Computed values

AlN(0001) with 3/4 ML of F (1 ML = one per top-layer Al atom), C atom (in C2H5; bonded to 3 H and C, and to Al of the surface) of reacted ZnEt2 (split into C2H5Zn (on F) and C2H5 (on Al)), surface concentration Γ = 1.00 nm⁻² / r²SCAN ΔSCF on r²SCAN+rVV10 geometries (remark: not checked against measurements; the slab has an unscreened polarization field; other products may be lower) / core-level C 1s binding-energy shift (relative to C bonded to 3 H and C in gaseous ZnEt2) 0.46 eV / initial-state part of the C 1s shift (relative to C bonded to 3 H and C in gaseous ZnEt2) 2.01 eV / final-state (screening) part of the C 1s shift (relative to C bonded to 3 H and C in gaseous ZnEt2) -1.55 eV